C₁₀H₁₂N₂OS₂ [P-1, triclinic] was studied in r2SCAN+rVV10, where its average QTAIM atomic volume of C equals 9.9 Å^3, its average QTAIM atomic volume of H equals 6.2 Å^3, its average QTAIM atomic volume of O equals 14.2 Å^3, its average QTAIM atomic volume of N equals 12.9 Å^3 and its average QTAIM atomic volume of S equals 27.4 Å^3.

Within r2SCAN+U, La3MoO7 [Pmn21] is found to have an average QTAIM atomic volume of La of 18.4 Å^3, an average QTAIM atomic volume of Mo of 9.4 Å^3 and an average QTAIM atomic volume of O of 14.2 Å^3.

Within r2SCAN meta-GGA, MgNiCuGa [F-43m, cubic] is found to have an average QTAIM atomic volume of Mg of 5.1 Å^3, an average QTAIM atomic volume of Ni of 16.3 Å^3, an average QTAIM atomic volume of Cu of 15.5 Å^3 and an average QTAIM atomic volume of Ga of 15.5 Å^3.

MgZr₆In [P4/mmm, tetragonal] was studied in r2SCAN meta-GGA, where its average QTAIM atomic volume of Mg equals 6.7 Å^3, its average QTAIM atomic volume of Zr equals 24.0 Å^3 and its average QTAIM atomic volume of In equals 28.7 Å^3.

Within r2SCAN meta-GGA, CrCo [Cm, monoclinic] is found to have an average QTAIM atomic volume of Cr of 10.9 Å^3 and an average QTAIM atomic volume of Co of 12.5 Å^3.

Within r2SCAN meta-GGA, TiVFe₄ [F-43m, cubic] is found to have an average QTAIM atomic volume of Ti of 10.6 Å^3, an average QTAIM atomic volume of V of 12.0 Å^3 and an average QTAIM atomic volume of Fe of 13.8 Å^3.

Li₂AgSn [Fm-3m, cubic] was studied in r2SCAN meta-GGA, where its average QTAIM atomic volume of Li equals 3.5 Å^3, its average QTAIM atomic volume of Ag equals 26.6 Å^3 and its average QTAIM atomic volume of Sn equals 34.5 Å^3.

LaAgSn [P63mc] was studied in r2SCAN meta-GGA, where its average QTAIM atomic volume of La equals 23.9 Å^3, its average QTAIM atomic volume of Ag equals 24.9 Å^3 and its average QTAIM atomic volume of Sn equals 31.6 Å^3.